{"compound": "Mg3AsP", "space_group": "Cmme", "method": "PBEsol", "conduction-band effective mass [m_e]": 0.28}
{"compound": "1T-SnSe2", "space_group": "P-3m1", "system": "sheet, 1 layer", "method": "LDA", "conduction-band effective mass [m_e]": 0.32}
{"compound": "LaYNb2O8", "space_group": "C2", "method": "PBE", "conduction-band effective mass [m_e]": 1.38}
{"compound": "barium zirconium oxide", "space_group": "I4/mcm", "method": "r2SCAN", "conduction-band effective mass [m_e]": 0.52}
{"compound": "In3GaAlPAs4", "space_group": "Cm", "method": "PBEsol", "remark": "doubtful: the gap is so narrow that the bands may be inverted", "conduction-band effective mass [m_e]": 0.02}
{"compound": "bismuth tellurium iodide", "space_group": "P3m1", "system": "2D sheet, 3L", "method": "r2SCAN+D3(BJ)", "conduction-band effective mass [m_e]": 0.32}
{"compound": "In4Ga4S3Se5", "space_group": "Pm", "method": "PBE+D3(BJ)", "conduction-band effective mass [m_e]": 0.12}
{"compound": "Mg2Cd2ZnS3Se2", "space_group": "P1", "method": "TASK", "conduction-band effective mass [m_e]": 0.26}
{"compound": "HfGeSi4N8", "space_group": "I-4", "method": "GFN1-xTB (tight binding)", "conduction-band effective mass [m_e]": 1.20}
{"compound": "WMoTe4", "space_group": "C2/m", "method": "GLLB-SC", "remark": "doubtful", "conduction-band effective mass [m_e]": 0.43}
{"compound": "HfZrSe4", "space_group": "C2/m", "system": "2D sheet, 2L", "method": "r2SCAN+rVV10", "remark": "doubtful", "conduction-band effective mass [m_e]": 0.39}
{"compound": "Sn2SSe", "space_group": "P21/m", "method": "LDA", "conduction-band effective mass [m_e]": 0.18}
{"compound": "ZnHfO3", "space_group": "R3c", "method": "PBEsol", "conduction-band effective mass [m_e]": 0.39}
{"compound": "In2AlGaO6", "space_group": "R3", "method": "PBE", "conduction-band effective mass [m_e]": 0.21}
{"compound": "InGa2Al3N6", "space_group": "Cm", "method": "LDA", "conduction-band effective mass [m_e]": 0.24}
{"compound": "HfZrCl8", "space_group": "P2", "method": "PBE+D3(BJ)", "remark": "doubtful", "conduction-band effective mass [m_e]": 6.63}
{"compound": "In2Ga3AlN6", "space_group": "Pm", "method": "PBE", "conduction-band effective mass [m_e]": 0.10}
{"compound": "Al3InSb2As2", "space_group": "Cmm2", "method": "PBE+D3", "conduction-band effective mass [m_e]": 0.08}
{"compound": "SrHfSi3O9", "space_group": "P-6c2", "method": "LAK", "conduction-band effective mass [m_e]": 0.52}
{"compound": "boron monoarsenide", "space_group": "P3m1", "system": "2D sheet, number of layers: 1", "method": "GLLB-SC", "conduction-band effective mass [m_e]": 0.19}
{"compound": "Al2GaTe2S2", "space_group": "Pm", "method": "PBE", "conduction-band effective mass [m_e]": 0.69}
{"compound": "Al4AsP3", "space_group": "P-43m", "method": "PBE", "conduction-band effective mass [m_e]": 0.30}
{"compound": "SnGeBi4Te8", "space_group": "C2/m", "method": "LDA", "conduction-band effective mass [m_e]": 0.12}
{"compound": "lead zirconate titanate 50/50", "space_group": "Imm2", "method": "LDA", "conduction-band effective mass [m_e]": 0.78}
{"compound": "Li4Ag4SO3", "space_group": "Imm2", "method": "revPBE+D3(BJ)", "conduction-band effective mass [m_e]": 0.50}
{"compound": "In4GaP5", "space_group": "R3m", "method": "r2SCAN+D3(BJ)-ATM", "conduction-band effective mass [m_e]": 0.10}
{"compound": "V2WO8", "space_group": "P2", "method": "r2SCAN", "conduction-band effective mass [m_e]": 0.83}
{"compound": "Al2SeS", "space_group": "P63mc", "method": "PBE+D3", "conduction-band effective mass [m_e]": 0.49}
{"compound": "InAlO3", "space_group": "R-3c", "method": "PBE", "conduction-band effective mass [m_e]": 0.28}
{"compound": "YLuO3", "space_group": "P3m1", "method": "PBEsol", "conduction-band effective mass [m_e]": 0.64}
{"compound": "Hf2ZrS6", "space_group": "C2/m", "method": "PBE+D3(BJ)", "remark": "doubtful", "conduction-band effective mass [m_e]": 0.58}
{"compound": "Ga2AlInO6", "space_group": "Cm", "method": "PBE+D3", "conduction-band effective mass [m_e]": 0.26}